Within DFT (PBEsol), pyrite-type platinum dibismuthide [Pa-3] (remark: without LO-TO splitting) is found to have a highest Γ-point phonon frequency of 145 cm⁻¹. orthorhombic Pd5Li [Cmmm] was studied in DFT (r2SCAN) (remark: without LO-TO splitting), where its highest Γ-point phonon frequency equals 354 cm⁻¹. Within DFT (PBEsol), rhombohedral La2Al2Se [R-3m] (remark: without LO-TO splitting) is found to have a highest Γ-point phonon frequency of 405 cm⁻¹. Al2SSe2 [Cc] (-2% biaxial strain in the (010) plane) was studied in DFT (PBEsol) (remark: without LO-TO splitting), where its highest Γ-point phonon frequency equals 485 cm⁻¹. Within PET-OMat-S (machine-learned potential), monoclinic Rb2NaInCl4 [P2/m] (remark: without LO-TO splitting) is found to have a highest Γ-point phonon frequency of 157 cm⁻¹. Within DFT-LDA, antiperovskite Sr3SnO (+2.4% (001) biaxial strain) (remark: without LO-TO splitting) is found to have a highest Γ-point phonon frequency of 289 cm⁻¹. rhombohedral RbRhTe2 [R-3m] was studied in PET-OMat-S (machine-learned potential) (remark: without LO-TO splitting), where its highest Γ-point phonon frequency equals 193 cm⁻¹. Within DFT (PBEsol), Pt2CuAl [Fm-3m] (remark: without LO-TO splitting) is found to have a highest Γ-point phonon frequency of 281 cm⁻¹. cubic MgY3N [Pm-3m] (+1.5% (001) biaxial strain) was studied in DFT (PBEsol) (remark: without LO-TO splitting), where its highest Γ-point phonon frequency equals 371 cm⁻¹. monoclinic HfSnGe2O8 [C2/m] was studied in DFT (r2SCAN) (remark: without LO-TO splitting), where its highest Γ-point phonon frequency equals 816 cm⁻¹. Within DFT (r2SCAN), tetragonal Sc3O4Br [P4/mmm] (remark: without LO-TO splitting) is found to have a highest Γ-point phonon frequency of 617 cm⁻¹. Within DFT (r2SCAN), Ta2Nb2CN [P3m1] (-2% biaxial strain in the (0001) plane) (remark: without LO-TO splitting) is found to have a highest Γ-point phonon frequency of 658 cm⁻¹. Within PET-OMat-S (machine-learned potential), orthorhombic Cs3Au2Br [Immm] (P = 1 GPa) (remark: without LO-TO splitting) is found to have a highest Γ-point phonon frequency of 82 cm⁻¹. PtS2Cl2 [C2/m] (+0.8% uniaxial strain along [010]) was studied in vdW-DF-cx (remark: without LO-TO splitting), where its highest Γ-point phonon frequency equals 437 cm⁻¹. cubic Ra2ZnSO6 [Fm-3m] was studied in DFT (PBEsol) (remark: doubtful: two programs disagree under PBEsol; without LO-TO splitting), where its highest Γ-point phonon frequency equals 599 cm⁻¹. Within rVV10, Ta2Si [P-3m1] (remark: without LO-TO splitting) is found to have a highest Γ-point phonon frequency of 410 cm⁻¹. Hf2RuPd [Fm-3m] was studied in PET-OMAD-S (machine-learned potential) (remark: without LO-TO splitting), where its highest Γ-point phonon frequency equals 147 cm⁻¹. Within DFT (PBEsol), cubic Pd7Ir [Fm-3m] (remark: without LO-TO splitting) is found to have a highest Γ-point phonon frequency of 241 cm⁻¹. Within DFT (r2SCAN), hexagonal ScCu2Sn3 [P6/mmm] (with the lattice vectors of ScCu2Al3) (remark: without LO-TO splitting) is found to have a highest Γ-point phonon frequency of 412 cm⁻¹. Within DFT (PBEsol), trigonal CdHg2Te3 [P3m1] (remark: without LO-TO splitting) is found to have a highest Γ-point phonon frequency of 146 cm⁻¹. Within DFT (r2SCAN), Pd2CuIn [P4/mmm] (remark: without LO-TO splitting) is found to have a highest Γ-point phonon frequency of 204 cm⁻¹. Within PET-OMAD-S (machine-learned potential), NaCl2 [C2/m] (remark: without LO-TO splitting) is found to have a highest Γ-point phonon frequency of 404 cm⁻¹. tetragonal AgGaGeSe4 [I-4] was studied in DFT (PBEsol) (remark: without LO-TO splitting), where its highest Γ-point phonon frequency equals 273 cm⁻¹. PbSnSSe [P2/m] (-1.5% uniaxial strain along [100], other dimensions held) was studied in PET-OMat-S (machine-learned potential) (remark: without LO-TO splitting), where its highest Γ-point phonon frequency equals 197 cm⁻¹. rhombohedral SrBi2In2O7 [R32] was studied in DFT (r2SCAN) (remark: without LO-TO splitting), where its highest Γ-point phonon frequency equals 764 cm⁻¹. Within hybrid DFT (HSE06), tetragonal MgSc2Hf [P4/mmm] (remark: without LO-TO splitting) is found to have a highest Γ-point phonon frequency of 247 cm⁻¹. tetragonal Cr3MnGa2 [P4mm] was studied in HSE03 (remark: without LO-TO splitting), where its highest Γ-point phonon frequency equals 425 cm⁻¹. hexagonal krypton (Kr) [P63/mmc] (P = 3 GPa) was studied in optB86b-vdW (remark: without LO-TO splitting), where its highest Γ-point phonon frequency equals 109 cm⁻¹. Within BEEF-vdW, rhombohedral Na2BrI [R-3m] (remark: doubtful: the result may have an error that comes from the set-up or the analysis; without LO-TO splitting) is found to have a highest Γ-point phonon frequency of 203 cm⁻¹. Within Hartree-Fock, tetragonal magnesium germanium diarsenide (MgGeAs2) [I-42d] (P = 3 GPa) (remark: without LO-TO splitting) is found to have a highest Γ-point phonon frequency of 323 cm⁻¹. orthorhombic CaMg2CdO4 [Cmmm] (+1.5% (001) biaxial strain) was studied in DFT (PBEsol) (remark: without LO-TO splitting), where its highest Γ-point phonon frequency equals 550 cm⁻¹. tetragonal RuIrAu2 [I-4m2] was studied in DFT (PBEsol) (remark: without LO-TO splitting), where its highest Γ-point phonon frequency equals 196 cm⁻¹.